{"formula": "a free-standing (001) film of 6 cation layers cut from tetragonal (P42/nmc) Hf0.5Zr0.5O2", "case": "indexed on a 3.6 × 3.6 × 5.2 Å cell, Hf and Zr in alternate planes, with 2 × (O added as a peroxide) on each face per 26 Å² cell", "xc": "HSE06 on r2SCAN+rVV10 geometries", "remark": "not checked against measurements; it may have no barrier to the lower form; only metastable", "surface formation energy (mean of both faces, relative to the crystal and free O2 at 0 K) [J m-2]": 1.9, "energy above the monoclinic bulk (space group P21/c), with O2 referenced to the free molecule at 0 K [meV per cation]": 641.8, "absolute vacuum-level difference between the two surfaces [eV]": 0.00}